We ran ωB97X-D3(BJ) on the gas-phase oxidative addition Rh(MeCp) + HI → RhH(MeCp)I and found that its I-H distance (broken bond, in the product) is 2.86 Å, its I-H Mayer bond order (broken bond, in the product) is 0.03, its Rh-I distance (new bond in the product) is 2.54 Å, its Rh-I Mayer bond order (new bond in the product) is 0.97, its Rh-H distance (new bond in the product) is 1.56 Å and its Rh-H Mayer bond order (new bond in the product) is 0.89.

We ran ωB97X-V on the gas-phase adduct of Ni(PF3)3 with HI preceding oxidative addition to form NiHI(PF3)3 (multiplicity: singlet) and found that its I-H distance (bond that the reaction breaks) is 1.61 Å, its I-H Mayer bond order (bond that the reaction breaks) is 0.95, its Ni-I distance (bond that the reaction forms) is 2.61 Å, its Ni-I Mayer bond order (bond that the reaction forms) is 0.47, its Ni-H distance (bond that the reaction forms) is 3.32 Å and its Ni-H Mayer bond order (bond that the reaction forms) is 0.00.

When the gas-phase oxidative addition Ru(tmm)(CO)2 + HI → RuH(tmm)I(CO)2 (tmm: trimethylenemethane) is calculated with ωB97X-D3(BJ) (remark: a species has a lower, rearranged form; a species is a high-lying triplet, not what would really form), the I-H distance (broken bond, in the product) is 3.37 Å, the I-H Mayer bond order (broken bond, in the product) is 0.00, the Ru-I distance (new bond in the product) is 2.61 Å, the Ru-I Mayer bond order (new bond in the product) is 1.00, the Ru-H distance (new bond in the product) is 1.59 Å and the Ru-H Mayer bond order (new bond in the product) is 0.85.

We ran ωB97X-D3(BJ) on the reactant complex of the gas-phase oxidative addition Ru(chd)(CO)2 + HI → RuH(chd)I(CO)2 (singlet; chd: 1,3-cyclohexadiene) and found that its I-H distance (bond that the reaction breaks) is 1.62 Å, its I-H Mayer bond order (bond that the reaction breaks) is 0.95, its Ru-I distance (bond that the reaction forms) is 2.69 Å, its Ru-I Mayer bond order (bond that the reaction forms) is 0.54, its Ru-H distance (bond that the reaction forms) is 3.50 Å and its Ru-H Mayer bond order (bond that the reaction forms) is 0.00.